First-principles data

Within r2SCAN, a Ga atom (with a share of the trapped electrons; neighbours O at 1.83, 1.90 and 1.91 Å; nearest metal Ga at 2.43 Å; 1.72 Å from the defect) at an O vacancy (charge 0; the missing O was bonded to 2 Ga and 1 Zn; nearest metals Ga at 1.2 Å, Ga at 1.7 Å, Zn at 2.7 Å, Ga at 3.1 Å and Zn at 3.3 Å) in amorphous Ga-Zn-O with Ga:Zn = 1:1 (remark: not checked against measurements; a learned potential made the glass; with the core hole its sign may differ) is found to have a Ga 1s binding energy shift without final-state effects, relative to the Ga average in the defect-free film of 0.12 eV and an initial-state contribution to the Ga 1s binding energy shift, referenced to the same atom with no defect present of 0.32 eV.
A Ga atom (bonded to 4 O; 3.55 Å from the defect) at an O vacancy holding one H (charge -1; as H on metal; the missing O was bonded to 1 In and 2 Ga; nearest metals Ga at 1.7 Å, In at 1.9 Å, Ga at 2.1 Å, Ga at 3.1 Å and Ga at 3.6 Å) in amorphous In-Ga-O with In:Ga = 1:5 was studied in r2SCAN (remark: not checked against measurements; a learned potential made the glass; metals trap two of the electrons, and in HSE06 such forms are almost never as stable as charge +1; without the cell's charged background, about 0.2 eV higher per unit of positive charge; with the core hole its sign may differ), where its Ga 1s binding energy shift without final-state effects, relative to the Ga average in the defect-free film equals -0.08 eV and its initial-state contribution to the Ga 1s binding energy shift, referenced to the same atom with no defect present equals -0.55 eV.
A Ga atom (bonded to 4 O; 3.11 Å from the defect) at interstitial H (charge -1; as a hydroxyl; nearest metals Ga at 2.3 Å, Ga at 2.4 Å, Ga at 2.4 Å, Zn at 2.7 Å and Ga at 3.1 Å) in amorphous Ga-Zn oxide (Ga:Zn = 5:1) was studied in r2SCAN (remark: not checked against measurements; a learned potential made the glass; metals trap two of the electrons; includes a lasting rearrangement of the glass; without the cell's charged background, about 0.2 eV higher per unit of positive charge; with the core hole its sign may differ), where its Ga 1s binding energy shift without final-state effects, relative to the Ga average in the defect-free film equals -0.20 eV and its initial-state contribution to the Ga 1s binding energy shift, referenced to the same atom with no defect present equals -0.34 eV.
Within r2SCAN, a Ga atom (bonded to 4 O; 3.71 Å from the defect) at interstitial H (charge -1; as a hydroxyl; nearest metals In at 2.5 Å, Zn at 2.6 Å, In at 2.7 Å, In at 2.7 Å and Zn at 2.8 Å) in amorphous mixed oxide of indium, gallium and zinc in the atomic proportions 1:2:1 (remark: not checked against measurements; a learned potential made the glass; it may ionize in a larger cell; metals trap two of the electrons, and in HSE06 such forms are almost never as stable as charge +1; includes a lasting rearrangement of the glass; without the cell's charged background, about 0.2 eV higher per unit of positive charge; with the core hole its sign may differ) is found to have a Ga 1s binding energy shift without final-state effects, relative to the Ga average in the defect-free film of -0.07 eV and an initial-state contribution to the Ga 1s binding energy shift, referenced to the same atom with no defect present of 0.03 eV.
A Ga atom (neighbours O at 1.84, 1.85 and 1.88 Å; H at 1.54 Å; nearest metal Zn at 3.11 Å; 1.54 Å from the defect) at interstitial H (charge -1; as H on metal; nearest metals Ga at 1.5 Å, Ga at 2.6 Å, Ga at 2.8 Å, Ga at 3.1 Å and Zn at 3.1 Å) in amorphous Ga-Zn-O with Ga:Zn = 2:1 was studied in r2SCAN (remark: not checked against measurements; a learned potential made the glass; usually not the lowest form at this charge; includes a lasting rearrangement of the glass; without the cell's charged background, about 0.2 eV higher per unit of positive charge; with the core hole its sign may differ), where its Ga 1s binding energy shift without final-state effects, relative to the Ga average in the defect-free film equals -0.25 eV and its initial-state contribution to the Ga 1s binding energy shift, referenced to the same atom with no defect present equals -0.10 eV.
Within r2SCAN, a Ga atom (bonded to 4 O; 3.06 Å from the defect) at an O vacancy holding one H (charge -1; as H on metal; the missing O was bonded to 2 In, 1 Ga and 1 Zn; nearest metals In at 1.8 Å, In at 2.2 Å, Ga at 2.4 Å, Zn at 2.8 Å and Zn at 3.4 Å) in amorphous mixed oxide of indium, gallium and zinc in the atomic proportions 2:1:3 (remark: not checked against measurements; a learned potential made the glass; it may ionize in a larger cell; metals trap two of the electrons, and in HSE06 such forms are almost never as stable as charge +1; includes a lasting rearrangement of the glass; without the cell's charged background, about 0.2 eV higher per unit of positive charge; with the core hole its sign may differ) is found to have a Ga 1s binding energy shift without final-state effects, relative to the Ga average in the defect-free film of -0.25 eV and an initial-state contribution to the Ga 1s binding energy shift, referenced to the same atom with no defect present of -0.12 eV.
A Ga atom (with a share of the trapped electrons; neighbours O at 1.89, 1.92 and 1.92 Å; nearest metal Zn at 2.57 Å; 1.57 Å from the defect) at an O vacancy (charge 0; the missing O was bonded to 1 In, 1 Ga and 2 Zn; nearest metals Ga at 1.6 Å, Zn at 1.7 Å, In at 2.1 Å, Zn at 2.6 Å and Ga at 3.3 Å) in amorphous mixed oxide of indium, gallium and zinc in the atomic proportions 1:1:4 was studied in r2SCAN (remark: not checked against measurements; a learned potential made the glass; with the core hole its sign may differ), where its Ga 1s binding energy shift without final-state effects, relative to the Ga average in the defect-free film equals 0.32 eV and its initial-state contribution to the Ga 1s binding energy shift, referenced to the same atom with no defect present equals 0.22 eV.
Within r2SCAN, a Ga atom (bonded to 4 O; 2.85 Å from the defect) at interstitial H (charge -1; as H on metal; nearest metals Ga at 1.5 Å, Ga at 2.5 Å, Ga at 2.8 Å, Ga at 3.2 Å and Ga at 3.4 Å) in a-Ga2O3 (remark: not checked against measurements; a learned potential made the glass; usually not the lowest form at this charge; without the cell's charged background, about 0.2 eV higher per unit of positive charge; with the core hole its sign may differ) is found to have a Ga 1s binding energy shift without final-state effects, relative to the Ga average in the defect-free film of -0.17 eV and an initial-state contribution to the Ga 1s binding energy shift, referenced to the same atom with no defect present of 0.02 eV.